Computed values

When the Sr2Ca3CdO6(103) surface (No. 70) is calculated with r2SCAN, the surface energy is 0.68 J/m2. When Ba7Ir2O13 (No. 2) is calculated with r2SCAN, the volume is 17.7 Å³/atom. When RbAg3Au2 (P6/mmm) is calculated with r2SCAN, the density is 9.90 g/cm³, the cohesive energy is 2.81 eV/atom and the states at Fermi level is 0.22 per eV per atom. When the Nb11VSi11B(120) surface (No. 38) is calculated with r2SCAN, the surface energy is 1.73 J/m2. We ran r2SCAN+rVV10 on the Ba10Au3I17(10-1) surface (No. 11) and found that its surface energy is 0.35 J/m2. When Cs3Pt2Cu (No. 167) is calculated with PBEsol, the volume is 34.1 Å³/atom. When the (111) surface of C54 TiSi2 (Fddd) (slab: large) is calculated with the study of adsorption in BEEF-vdW (on RPBE's structures), the spread of the adsorption energy of H over BEEF-vdW's ensemble is 0.06 eV, the spread of the adsorption energy of N over BEEF-vdW's ensemble is 0.29 eV and the spread of the adsorption energy of H less that of N over BEEF-vdW's ensemble is 0.25 eV. We ran r2SCAN on the Ni2Cu3Zn4Sn(0001) surface (No. 160) (remark: on the Cu side of (0001), next to Cu) and found that its barrier to splitting gaseous H2 in r2SCAN is 0.6 eV, its barrier to splitting adsorbed H2 in r2SCAN is 0.74 eV and its transition-state energy for splitting H2 in r2SCAN is 0.60 eV. When Hf5NiSb3 (No. 193) is calculated with r2SCAN, the formation energy is -0.58 eV/atom. When the TiPt5Si(114) surface (No. 139) is calculated with r2SCAN, the surface energy is 1.96 J/m2. When Ca3Pb4Se7 (No. 146) is calculated with a search for surface states (r2SCAN+rVV10), the theoretical part of the gap that surface states fill is 0.00 eV, the theoretical reach of filled surface states into the gap is 0.00 eV and the theoretical reach of empty surface states into the gap is 0.00 eV. We ran r2SCAN+rVV10 on Mg3Al4As6S8Cl2 (No. 164) and found that its volume is 22.3 Å³/atom. We ran r2SCAN+rVV10 on Cs2Ca6Au2PbSb3 (No. 107) and found that its volume is 32.9 Å³/atom. When CuPtTe (No. 164) is calculated with r2SCAN+D4, the density is 11.32 g/cm³, the energy above competing phases is 110 meV/atom and the states at Fermi level is 0.44 per eV per atom. We ran r2SCAN on KHf4Ta2Sb3S18 (No. 12) and found that its volume is 29.7 Å³/atom. When the TlTiSbO6(0001) surface (No. 149) (same orientation, cut at a different position) is calculated with r2SCAN (remark: may be polar), the surface energy is 1.54 J/m2.